First-principles data

| formula | symmetry | system | functional | result |
|---|---|---|---|---|
| rhombohedral Sc4TlIn3Se8 | R-3m | - | HSE06 | formation energy -1.37 eV atom⁻¹ |
| tetragonal CuO | P42/mmc | point defect Ag_Cu, 1-in-16 replacement | r²SCAN+rVV10 | density of electronic states g(E) within roughly 0.4 eV on either side of the Fermi level 0.537 states/eV per atom |